First-principles data

Within transition-state theory on ωB97M-V//r2SCAN+rVV10, the reaction O-[C3H9Si]* + RuCpEt(CO)2 → O-Ru(C5H5)(CO)2* + [C3H9Si]Et (RuCpEt(CO)2 = dicarbonyl(cyclopentadienyl)(ethyl)ruthenium) at a full inhibitor layer of (dimethylamino)trimethylsilane (bound by SiMe3(NMe2) + H* → SiC3H9* + C2H7N; 2.8 per nm²) on amorphous SiO2 with 4.1 OH per nm² (1.45 nm² cell, gas at 10 Pa) (remark: not checked against measurements; from a constrained structure, not a true saddle; one patch of a glass that a learned potential made; the slab has a lower form; with estimated vibrations) is found to have a log10 of the first-order rate constant for reaction of the adsorbed species, in s⁻¹, at 250 °C of -23.7.

An In atom (bonded to 6 O at 2.06 to 2.34 Å) in amorphous InGaZnO4 of low density (5.24 g/cm³) (defect-free, quenched sample 3) was studied in LAK on r2SCAN geometries (remark: such values missed their lab check, which had only other elements; a learned potential made the glass; the sign means little, as η is near 1), where its ¹¹⁵In quadrupole coupling C_Q (eQV_zz/h) equals 234 MHz.